crystal	symmetry	case	method	remark	ballistic conductance normalised by that of the bare film for the same transport direction
orthorhombic titanium disilicide	Fddd	freestanding 0.87-nm-thick (111)-oriented thin film, axes labelled so that a is shortest and c longest, 14-layer slab, both surfaces Si-terminated, cut plane 0.28 Å above the next Si layer, 4.4 Cl atoms/nm² in an ordered overlayer on the upper surface, T = 300 K, transport along [10-1]	RPBE on rescaled r2SCAN geometries	not checked against measurements; for the clean film: partly reconstructed from the ideal cut	0.929
tetragonal tantalum phosphide	I41md	freestanding 1.14-nm-thick (001)-oriented thin film, non-symmetric slab, 8 layers of atoms, tantalum-terminated upper face decorated with ordered chlorine adatoms (9 nm⁻²), at 300 K, current parallel to the more resistive <100> axis in the film plane	RPBE on rescaled r2SCAN geometries	not checked against measurements; for the clean film: functionals differ widely on its moments	0.574